DFT results

Q: What does DFT (r2SCAN) give for TiNbRh6Pb4 (space group Cmmm)?
A: The enthalpy of formation is -0.19 eV/atom.

Q: What does PBEsol+SOC give for ScPd2Sb (space group P63/mmc)?
A: The enthalpy of formation is -0.82 eV/atom.

Task: estimate the MACE-MPA-0 (machine-learned potential) result for Sn3O4 (space group Pbam).
Answer: enthalpy of formation -1.54 eV/atom

Q: What does SCAN+rVV10 give for V2NiRh (space group Cmcm) (remark: doubtful: it includes the strain energy of another functional's geometry)?
A: The enthalpy of formation is -0.31 eV/atom.

Task: estimate the PET-OMat-S (machine-learned potential) result for FeIr3Ga4 (space group Im-3m).
Answer: enthalpy of formation -0.31 eV/atom

Task: estimate the N12 result for RuPd4IrSi3 (space group Amm2).
Answer: enthalpy of formation -0.67 eV/atom

Q: What does DFT (PBEsol) give for V2AuAl (space group I4/mmm)?
A: The enthalpy of formation is -0.28 eV/atom.

Q: What does PET-OMat-S (machine-learned potential) give for AgAuNiIn (space group P3m1)?
A: The enthalpy of formation is 0.11 eV/atom.

Task: estimate the DFT (r2SCAN) result for Ag2InSbSe4 (space group Aem2).
Answer: enthalpy of formation -0.31 eV/atom

Q: What does DFT (PBEsol) give for YScN2 (space group C2/m)?
A: The enthalpy of formation is -1.93 eV/atom.

Q: What does DFT (LDA) give for PtPdTe3Se (space group P3m1)?
A: The enthalpy of formation is -0.32 eV/atom.

Task: estimate the DFT (r2SCAN) result for TaAg8 (space group I4/mmm).
Answer: enthalpy of formation 0.21 eV/atom

Q: What does MACE-MPA-0 (machine-learned potential) give for TiIrGa (space group P63/mmc)?
A: The enthalpy of formation is -0.68 eV/atom.

Task: estimate the vdW-DF-C09 result for ordered Hf0.6Ti0.4Se1.4Te0.6 (space group P3m1) (remark: doubtful: it includes the strain energy of another functional's geometry).
Answer: enthalpy of formation -1.13 eV/atom

Q: What does SevenNet-l3i5 (machine-learned potential) give for PtAgF6 (space group P-31c)?
A: The enthalpy of formation is -1.33 eV/atom.

Q: What does SCAN+rVV10 give for BiGaWO6 (space group P312)?
A: The enthalpy of formation is -1.96 eV/atom.

Q: What does SevenNet-0 (machine-learned potential) give for double perovskite LiLa2NbO6?
A: The enthalpy of formation is -3.06 eV/atom.

Task: estimate the rev-vdW-DF2 result for WTa2S2Se4 (space group P3m1).
Answer: enthalpy of formation -0.80 eV/atom

Q: What does PET-MAD-S 1.6 (machine-learned potential) give for Y2ScInSb4 (space group I-4m2)?
A: The enthalpy of formation is -0.92 eV/atom.

Q: What does SevenNet-l3i5 (machine-learned potential) give for Zr4TiAl3 (space group Fmmm)?
A: The enthalpy of formation is -0.37 eV/atom.

Q: What does SG4 give for HfTi2Ga4 (space group Immm)?
A: The enthalpy of formation is -0.49 eV/atom.

Q: What does rev-vdW-DF2 give for LuSe3 (space group Cmcm)?
A: The enthalpy of formation is -1.15 eV/atom.

Q: What does hybrid DFT (HSE06) give for ordered Ga0.6Al0.4P0.8Sb0.2 (space group Imm2)?
A: The enthalpy of formation is -0.48 eV/atom.

Task: estimate the r2SCAN+D3(BJ) result for C14H20CuF12N2O2 (space group P2/c).
Answer: enthalpy of formation -0.75 eV/atom

Task: estimate the DFT (r2SCAN) result for AgVI4 (space group C2) (remark: doubtful: it includes the strain energy of another functional's geometry).
Answer: enthalpy of formation -0.67 eV/atom

Q: What does DFT (PBEsol) give for SrScAgSSe2 (space group Cmcm)?
A: The enthalpy of formation is -1.47 eV/atom.

Task: estimate the DFT (PBEsol) result for DyCoAl2 (space group Cmcm).
Answer: enthalpy of formation -0.53 eV/atom

Q: What does hybrid DFT (HSE06) give for Fe2Co5Ni5 (space group C2/m) (remark: doubtful: it includes the strain energy of another functional's geometry)?
A: The enthalpy of formation is -0.12 eV/atom.

Task: estimate the DFT (PBEsol) result for ordered Sr0.5Ca0.5RuO3 (space group C2/m).
Answer: enthalpy of formation -1.87 eV/atom

Q: What does TM give for Ru3PtAl4 (space group R-3m)?
A: The enthalpy of formation is -0.82 eV/atom.

Q: What does RPA@r2SCAN give for Ca2CuO3 (space group Immm) (remark: doubtful: it includes the strain energy of another functional's geometry)?
A: The enthalpy of formation is -2.37 eV/atom.

Q: What does WC give for Cu8Al (space group I4/mmm)?
A: The enthalpy of formation is -0.09 eV/atom.